Simulation summary

According to r2SCAN+rVV10, LaAgSe2 [Cc, monoclinic] has an effective mass of electrons at an angle of 9° to the normal of the ab plane of 0.28 m₀, an effective electron mass at 9° to the a direction of 0.49 m₀ and an electron m* (∥ b) of 0.60 m₀.